First-principles data

Compound	Case	Functional	Remark	Maximum ALD window temperature in a 50–400 °C scan [°C]
thermal ALD of Ir on Ir(111) from Ir(acac)(CO)2, then NH3	doses: 10 Pa for 2 s then 100 Pa for 10 s, with 5 s purges, acac: acetylacetonate	a mean-field microkinetic model on RPBE//rev-vdW-DF2 (worse than guessing on published processes)	this model missed its lab check; the model has no sink for the precursor's carbon, so any that stays limits growth; no sign that the precursor is stable	400
ruthenium growth on Ru(0001) by thermal ALD with sequential pulses of Ru(COD)(CO)$_3$ and HCOOH	doses: 10 Pa for 2 s then 100 Pa for 10 s, with 5 s purges, cod: 1,5-cyclooctadiene	a mean-field microkinetic model on optB88-vdW//rev-vdW-DF2 (worse than guessing on published processes)	this model missed its lab check; the model has no sink for the precursor's carbon, so any that stays limits growth; no sign that the precursor is stable; near this end, the cycles swing, perhaps falsely, and their mean is taken	400
ABC-type thermal ALD of CoSi on Co/Si-terminated CoSi(100) (A = Co(iPr-dad)2, B = SiHCl$_3$, C = H$_2$)	doses: 10 Pa for 2 s then 100 Pa for 10 s then 100 Pa for 10 s, with 5 s purges, iPr-dad: 1,4-diisopropyl-1,4-diazabutadiene	a mean-field microkinetic model on optB88-vdW//rev-vdW-DF2 (worse than guessing on published processes)	this model missed its lab check; growth from the precursor alone may be false; the model has no sink for the precursor's carbon, so any that stays limits growth; no sign that the precursor is stable; some by-products' volatility is assumed	250
Mo(CH$_2$CHCH$_2$)$_4$/O$_3$ thermal ALD process for Mo on Mo(110)	doses: 10 Pa for 2 s then 100 Pa for 10 s, with 5 s purges	a mean-field microkinetic model on rev-vdW-DF2 (worse than guessing on published processes)	this model missed its lab check; the precursor already loosens a ligand as it lands; the model has no sink for the precursor's carbon, so any that stays limits growth; no sign that the precursor is stable; saturation is unsure, as dense layers rebuild the surface; rests on which adsorbates are assumed to crowd each other; the precursor may go on decomposing, so the real window may end far lower; the film may be impure	400
thermal ALD of Rh on Rh(111) from Rh(CH2CHCH2)3, then CH3CH2I, then H2	doses: 10 Pa for 2 s then 100 Pa for 10 s then 100 Pa for 10 s, with 5 s purges	a mean-field microkinetic model on r2SCAN+rVV10//rev-vdW-DF2 (worse than guessing on published processes)	this model missed its lab check; the model has no sink for the precursor's carbon, so any that stays limits growth; no sign that the precursor is stable; the slab's lower magnetic state isn't used	400
thermal ALD of NiSi on Ni/Si-terminated NiSi(111) from Ni(CO)4, then SiH2I2	doses: 10 Pa for 2 s then 100 Pa for 10 s, with 5 s purges	a mean-field microkinetic model on optB88-vdW//rev-vdW-DF2 (worse than guessing on published processes)	this model missed its lab check; growth from the precursor alone may be false; the model has no sink for the precursor's carbon, so any that stays limits growth; no sign that the precursor is stable; some by-products' volatility is assumed	250
three-pulse thermal ALD process for Mo$_3$Si with MoBr$_4$ first, Si$_2$Cl$_6$ second and H$_2$ third on Si-terminated Mo$_3$Si(110)	doses: 10 Pa for 2 s then 100 Pa for 10 s then 100 Pa for 10 s, with 5 s purges	a mean-field microkinetic model on r2SCAN+rVV10//rev-vdW-DF2 (worse than guessing on published processes)	this model missed its lab check; growth from the precursor alone may be false; the window has gaps; a dose's limit may be the assumed depth at some temperatures; near this end, the outcome rests on a by-product's vapour pressure, which is very unsure	400
PtSi thermal ALD (PtF$_6$ → Si$_2$H$_6$ pulse sequence) on PtSi(011) (Si-terminated, b < a < c)	doses: 10 Pa for 2 s then 100 Pa for 10 s, with 5 s purges	a mean-field microkinetic model on optB88-vdW//rev-vdW-DF2 (worse than guessing on published processes)	this model missed its lab check; some by-products' volatility is assumed; saturation is unsure, as dense layers rebuild the surface; a dose's limit may be the assumed depth at some temperatures	400
thermal ALD of IrSi on Si-terminated IrSi(011) (axes b < a < c) from Ir(C2H4)2Cp, then SiH2Cl2	doses: 10 Pa for 2 s then 100 Pa for 10 s, with 5 s purges	a mean-field microkinetic model on optB88-vdW//rev-vdW-DF2 (worse than guessing on published processes)	this model missed its lab check; growth from the precursor alone may be false; the model has no sink for the precursor's carbon, so any that stays limits growth; no sign that the precursor is stable; some by-products' volatility is assumed; a dose's limit may be the assumed depth at some temperatures	400
thermal ALD cycle RhCl₃ → purge → Al(CH₃)₂Cl → purge → H₂ → purge for RhAl on the Al/Rh-terminated (110) surface of RhAl	doses: 10 Pa for 2 s then 100 Pa for 10 s then 100 Pa for 10 s, with 5 s purges	a mean-field microkinetic model on optB88-vdW//rev-vdW-DF2 (worse than guessing on published processes)	this model missed its lab check; growth from the precursor alone may be false; saturation is unsure, as dense layers rebuild the surface; the window has gaps	200
thermal ALD of RhSi on silicon-terminated RhSi(011) (MnP structure type, b < a < c) with Rh(CH$_2$CHCH$_2$)(CO)$_2$ as the precursor followed by the co-reactants SiH$_4$ and then H$_2$	doses: 10 Pa for 2 s then 100 Pa for 10 s then 100 Pa for 10 s, with 5 s purges	a mean-field microkinetic model on r2SCAN+rVV10//rev-vdW-DF2 (worse than guessing on published processes)	this model missed its lab check; growth from the precursor alone may be false; the model has no sink for the precursor's carbon, so any that stays limits growth; no sign that the precursor is stable	350
Co(iPr-DAD)2/Al(CH$_3$)$_2$Cl/H$_2$ thermal ALD process for CoAl on Al/Co-terminated CoAl(110)	doses: 10 Pa for 2 s then 100 Pa for 10 s then 100 Pa for 10 s, with 5 s purges, iPr-dad: 1,4-diisopropyl-1,4-diazabutadiene	a mean-field microkinetic model on optB88-vdW//rev-vdW-DF2 (worse than guessing on published processes)	this model missed its lab check; the model has no sink for the precursor's carbon, so any that stays limits growth; no sign that the precursor is stable	400
thermal ALD of RuSi on Ru/Si-terminated CsCl-type RuSi(110) from RuCp2, then SiHCl3, then H2	doses: 10 Pa for 2 s then 100 Pa for 10 s then 100 Pa for 10 s, with 5 s purges	a mean-field microkinetic model on r2SCAN+rVV10//rev-vdW-DF2 (worse than guessing on published processes)	this model missed its lab check; growth from the precursor alone may be false; the model has no sink for the precursor's carbon, so any that stays limits growth; no sign that the precursor is stable; some by-products' volatility is assumed; a dose's limit may be the assumed depth at some temperatures	400
thermal ALD of CoSi2 on Si-terminated CoSi2(111) from Co(tmeda)Cl2, then SiH2Cl2	doses: 10 Pa for 2 s then 100 Pa for 10 s, with 5 s purges, tmeda: tetramethylethylenediamine	a mean-field microkinetic model on rev-vdW-DF2 (worse than guessing on published processes)	this model missed its lab check; growth from the precursor alone may be false; the precursor already loosens a ligand as it lands; the model has no sink for the precursor's carbon, so any that stays limits growth; no sign that the precursor is stable; some by-products' volatility is assumed; saturation is unsure, as dense layers rebuild the surface; rests on which adsorbates are assumed to crowd each other; the precursor may go on decomposing, so the real window may end far lower; a dose's limit may be the assumed depth at some temperatures	400
thermal ALD of Ni2Si on Ni-terminated δ-Ni2Si(100) (axes b < a < c) from Ni(CH2CHCH2)Cp, then Si2Cl6, then H2	doses: 10 Pa for 2 s then 100 Pa for 10 s then 100 Pa for 10 s, with 5 s purges	a mean-field microkinetic model on r2SCAN+rVV10//rev-vdW-DF2 (worse than guessing on published processes)	this model missed its lab check; growth from the precursor alone may be false; the precursor already loosens a ligand as it lands; the model has no sink for the precursor's carbon, so any that stays limits growth; no sign that the precursor is stable; a dose's limit may be the assumed depth at some temperatures	400
three-step thermal ALD of IrAl from successive exposures of Al/Ir-terminated IrAl(110) to [Ir(acac)(CO)$_2$], AlI$_3$ and H$_2$	doses: 10 Pa for 2 s then 100 Pa for 10 s then 100 Pa for 10 s, with 5 s purges, acac: acetylacetonate	a mean-field microkinetic model on r2SCAN+rVV10//rev-vdW-DF2 (worse than guessing on published processes)	this model missed its lab check; growth from the precursor alone may be false; the model has no sink for the precursor's carbon, so any that stays limits growth; no sign that the precursor is stable	400